DFT results

According to r2SCAN with spin–orbit coupling, Zr3Rh5 (Cmcm) (crystal structure from r²SCAN, cell edges b, c, a in order of increasing length) has a ballistic conductance per area (across the (001) plane) of 0.259 ×10¹⁵ S/m², a ballistic conductance per area (across the (100) plane) of 0.307 ×10¹⁵ S/m², a ballistic conductance per area (across the (010) plane) of 0.279 ×10¹⁵ S/m², a ballistic conductance per area (across the (110) plane) of 0.293 ×10¹⁵ S/m², a ballistic conductance per area (across the (101) plane) of 0.300 ×10¹⁵ S/m² and a ballistic conductance per area (across the (011) plane) of 0.273 ×10¹⁵ S/m².
At the ωB97X-D3(BJ) level, gaseous SnCl4(SMe2)⁻ (doublet, anion of: tetrachloro(dimethyl sulfide)tin) shows a largest Cl-Sn-S angle of 180 degrees.
At the transition-state theory on RPBE//r2SCAN+rVV10 level, the reaction NH2* + H* → NH3(g) (recombinative desorption) at an adatom and the nearest rest atom (N-H and Ga-NH2) on GaN(0001)-2x2 (N adatoms, otherwise H-covered) (1.05 nm² surface cell) (remark: r2SCAN+rVV10 missed its lab check on barriers; the products lie above the transition state) shows a log10 of the rate constant of crossing the barrier in s⁻¹ (700 °C) of 4.0, a log10 of the rate constant of crossing the barrier in s⁻¹ (900 °C) of 5.5 and a log10 of the rate constant of crossing the barrier in s⁻¹ (1100 °C) of 6.5.
According to rev-vdW-DF2, CH2CHCH2* → CH2CH* + CH2* on Si-terminated NiSi2(111) has a C-C distance in the transition state (breaking bond) of 2.54 Å, a magnitude of the transition state's imaginary frequency (rigid slab) of 266 cm-1, a net Bader charge on the adsorbate in the transition state of -1.98 e and a zero-point correction to the forward barrier of -0.13 eV.
At the HSE06 ΔSCF on r2SCAN geometries level, Ti at the Hf position (TiHf) in m-hafnium(IV) oxide (charge 0, atom: O with 3 Hf at 2.12 to 2.20 Å and 1 Ti at 2.31 Å, 2.3 Å from the defect) (remark: such values missed their lab check) shows a core-level O 1s binding-energy shift (relative to the same site in the perfect crystal) of -0.26 eV and a core-level O 1s binding-energy shift (relative to the mean over O's sites in the perfect crystal) of 0.00 eV.
According to r2SCAN+rVV10, restructured pre-fluorinated rutile TiO2(110) carrying terminal and bridge-bonded F, following adsorption of 1.7 HF molecules per nm² (1.15 nm² surface cell) (remark: a rebuilt layer, which a real surface needn't reach; sensitive to the slab's thickness) has a mean Bader charge before the modification (lifted surface Ti bonded to 1 F of the added atoms) of 2.41 e, a mean Bader charge after the modification (lifted surface Ti bonded to 1 F of the added atoms) of 2.51 e, a mean length of the intact back bonds to F, O before the modification (lifted surface Ti bonded to 1 F of the added atoms) of 1.974 Å and a mean length of the intact back bonds to F, O after the modification (lifted surface Ti bonded to 1 F of the added atoms) of 1.972 Å.
At the r2SCAN+rVV10 level, the reaction AlCl3(py)2* + 3 H* (on O) → Al vacancy holding 3 H + AlCl3(py)2(g) (py = pyridine) at a top Al atom (originally bonded to 3 O) on adsorbate-free α-Al2O3(0001) (1.37 nm² surface cell) (remark: not checked against measurements; a state may be metastable; crowded by its periodic images) shows a desorption energy of the etch product of 2.70 eV.
According to DD-PBE0 on HSE06 geometries, an interstitial H atom (H_i) in hexagonal boron nitride (at the measured lattice, charge 0, spin 1/2, about C3v symmetry, nucleus: B with 1 H at 1.37 Å and 3 N at 1.48 Å, 1.37 Å from the atom with the most spin) (remark: this charge is never the stable one) has an isotropic ¹¹B hyperfine coupling a of -28.3 MHz, an axial ¹¹B hyperfine coupling b (A∥ = a + 2b) of 8.91 MHz, a quadrupole coupling eQVzz/h of ¹¹B of 1.97 MHz and a net spin on the atom (in its Voronoi cell) of 0.023 electrons.
At the HSE06 on r2SCAN+rVV10 geometries level, Lu-doped layered hexagonal GaN (8.33% of cation sites, layers held flat) (on a wurtzite-phase (0001) template at -1% epitaxial strain, single quasirandom Ga44Lu4N48 supercell) (remark: not checked against measurements) shows an energy relative to the wurtzite film of 563.4 meV per formula unit.
According to PBEsol + transition-state theory with r2SCAN vibrations, a Si-site vacancy (VSi) in iridium monosilicide (Pnma) (remark: the same calculation in r2SCAN missed its lab check on diffusion in compounds; the perfect crystal would probably distort at 0 K; the crystal distorts easily, so it may depend on the cell) has a log10 of the defect's own diffusion coefficient in cm²/s at 300 °C (along b) of -12.7.
At the hybrid DFT (HSE06) level, polar orthorhombic (Pca21) HfO2 with Ce on 37.5% of the cation sites (stress-free, one quasi-random Hf20Ce12O64 cell) (remark: not checked against measurements; the polar phase is strongly distorted) shows a theoretical band gap (counting any defect levels) of 3.8 eV.
At the transition-state theory on r2SCAN+rVV10 level, the reaction [C4H9O3P]H* + Ru(EtCp)2 → [C4H9O3P]Ru(EtCp)* + EtCpH (Ru(EtCp)2 = bis(ethylcyclopentadienyl)ruthenium) at a full inhibitor layer of butylphosphonic acid (bound by BuPO3H2 + OH* → PC4H10O3* + H2O; 5.6 per nm²), less one molecule per cell, on model native oxide of Cu: Cu2O(100), bridging OH coverage 5.6 per nm² (surface cell area 1.43 nm², p = 10 Pa) (remark: not checked against measurements; from a constrained structure, not a true saddle; the final products' energy is unknown; the reference layer relaxed to a lower form; with estimated vibrations) shows a log10 of the net rate per site in s⁻¹, ignoring competing reactions (150 °C) of -51.8, a log10 of the net rate per site in s⁻¹, ignoring competing reactions (250 °C) of -41.9 and a log10 of the net rate per site in s⁻¹, ignoring competing reactions (350 °C) of -35.2.
According to HSE06 on r2SCAN geometries, an O atom (bonded to 2 In and 2 Zn at 2.05 to 2.18 Å) in amorphous InZnO_x (In/Zn = 1/3) (defect-free quenched configuration #1) (remark: such values missed their lab check; a learned potential made the glass) has a quadrupole coupling C_Q of ¹⁷O of -1.92 MHz.
According to hybrid DFT (HSE06), interstitial H near the interface of Si4O5N2 on Si(001) (2.5 Å into the Si from interface 2, bonded to 2 Si at charge +1, bonded to 1 Si at charge -1) (remark: one site in one model; its depth differs with its charge) has a net spin moment (charge state +1) of 0.00 μB, a length of the H atom's shortest bond, to Si (charge state +1) of 1.603 Å and an intrinsic atomic orbital (IAO) charge of the H atom (charge state +1) of -0.17 e.
According to hybrid DFT (HSE06), Cr on Ga's site in ZnInGaO4 (R3m) (ordered model, charge +1, 2 unpaired electrons) has an on-site force constant of Cr (softest direction) of 15.8 eV/Å², an on-site force constant of Cr (intermediate direction) of 40.0 eV/Å² and an on-site force constant of Cr (stiffest direction) of 40.0 eV/Å².
At the ωB97M-V//ωB97X-D3(BJ) level, gas-phase elimination of an atomic bromine anion from RuClBr2⁻ to leave RuClBr (remark: not checked against measurements) shows a dissociation energy at 0 K of 2.43 eV.
According to RPBE on rescaled rev-vdW-DF2 geometries, substitutional S at the Al site 4.4 Å below the Al/Ir-terminated IrAl(110) surface (remark: the same calculation in rev-vdW-DF2 missed its lab check on pure metals) has a substitution energy (S taken from gaseous H2S minus H2, Al returned to solid Al) of 4.65 eV.
At the HSE06 on r2SCAN geometries level, an In atom (neighbours O at 2.10, 2.14, 2.19, 2.23, 2.28 and 2.41 Å; H at 2.05 Å; nearest metal Ga at 3.13 Å; 2.05 Å from the defect) at an O vacancy holding two H (charge +1; as two H on metals; the missing O was bonded to 1 In and 2 Ga; nearest metals Ga at 1.8 Å, In at 2.4 Å, In at 3.1 Å, Ga at 3.3 Å and Ga at 3.4 Å) in amorphous InGaO_x (In/Ga = 1/2) (remark: a learned potential made the glass; this method's Ga and In couplings were 30 to 70% too small in two measured radicals; the isotropic part lacks core polarization; this form is never the stable one in HSE06) shows an isotropic ¹¹⁵In hyperfine coupling of -100 MHz, a principal ¹¹⁵In hyperfine value (smallest in size) of -76.0 MHz, a principal ¹¹⁵In hyperfine value (middle in size) of -107 MHz and a principal ¹¹⁵In hyperfine value (largest in size) of -118 MHz.
At the PBEsol + dilute-defect thermodynamics level, pentatitanium trisilicide (P63/mcm) (off-stoichiometric, +0.2 at.% Ti) (remark: the same calculation in r2SCAN missed its lab check on diffusion in compounds) shows an effective activation energy at 300 °C of diffusion by the Si vacancy, formation plus migration (along c) of 3.44 eV, an effective activation energy at 300 °C of diffusion by the Ti vacancy, formation plus migration (along c) of 4.98 eV, an effective activation energy at 300 °C of diffusion by the Ti antisite-vacancy pair, formation plus migration (along c) of 3.20 eV, an effective activation energy at 300 °C of diffusion by the divacancy, formation plus migration (along c) of 5.13 eV, an effective activation energy at 300 °C of diffusion by the Si interstitial, formation plus migration (along c) of 4.85 eV and an effective activation energy at 300 °C of diffusion by the Ti interstitial, formation plus migration (along c) of 2.51 eV.
At the detailed balance with unit sticking on r2SCAN+rVV10//rev-vdW-DF2 level, CH3 adsorbed on Si-terminated ZrSi2(021) (axes c < a < b) (remark: the same calculation in rev-vdW-DF2 missed its lab check on binding energies) shows a log10 of the desorption rate constant in s⁻¹ (200 °C) of -12.0, a log10 of the desorption rate constant in s⁻¹ (300 °C) of -7.1 and a log10 of the desorption rate constant in s⁻¹ (400 °C) of -3.6.
According to DFT (LDA), polar orthorhombic Hf0.5Zr0.5O2 (space group 29) with cation-site Sr at 6.25% and compensating O vacancies on 3.12% of the O sublattice (film orientation (001), biaxial strain 0%, alloy model: one Hf15Zr15Sr2O62 SQS, domain state: single, tensor axes: 1 = long axis, 3 = P direction from the fluorite reference) (remark: not checked against measurements) has an elastic constant C44 of 85 GPa, an elastic constant C55 of 81 GPa and an elastic constant C66 of 108 GPa.
According to DFT (r2SCAN), an O atom (bonded to 2 In and 2 Zn; 3.37 Å from the defect) at interstitial H (charge -1; as a hydroxyl; nearest metals Zn at 2.3 Å, Zn at 2.4 Å, In at 2.7 Å, In at 2.7 Å and In at 3.1 Å) in amorphous phase of In-Ga-Zn-O with 5:1:6 cation stoichiometry (remark: such values missed their lab check; a learned potential made the glass; metals trap two of the electrons, and in HSE06 such forms are almost never as stable as charge +1; includes a lasting rearrangement of the glass) has a quadrupole coupling C_Q of ¹⁷O of -1.54 MHz and a field-gradient asymmetry η of 0.55.
At the DFT (LDA) level, wurtzite Al0.83Sc0.17N with Gd on 8.33% of the cation sites (stress-free, one quasi-random Al36Sc8Gd4N48 cell, uniform polarization reversal through the layered hexagonal structure) (remark: the same calculation in r2SCAN+rVV10 missed its lab check; real films switch at far lower fields) shows an intrinsic coercive field from the path's steepest slope (forward) of 17.0 MV/cm and an intrinsic coercive field from the path's steepest slope (backward) of 17.2 MV/cm.
At the r2SCAN+rVV10 level, the reaction O-AlMe(OiPr)* + NH2 → O-Al(OiPr)(CH2)* + NH3 (hydrogen abstraction by a radical; following O-H* + AlMe2(OiPr) → O-AlMe(OiPr)* + CH4; the grafted Al is bonded to one O and one OH of the surface) on (101) face of α-cristobalite (SiO2) bearing 4.9 single silanols (≡Si–OH) per square nanometre (1.63 nm² supercell) (remark: not checked against measurements; a lower path may exist; depends by tenths of an eV on whether the radical is hydrogen-bonded; depends on whether the radical takes a hydrogen bond) shows an activation barrier (from the adsorbed state) of 0.20 eV, a transition-state energy (relative to the separated reactants) of 0.12 eV, a reverse barrier (from the adsorbed products) of 1.18 eV and an overall barrier (largest rise from any state to a later one, desorption included) of 0.71 eV.